Crystal  Space group  Functional  Remark  Surface energy [J/m^2]
HgZn$_{2}$Se$_{3}$ (132) surface  No. 44  r²SCAN+rVV10  -  0.46
AsTeSe$_{3}$ (10-3) surface  No. 11  r²SCAN+rVV10  perhaps lowered by a distortion  0.19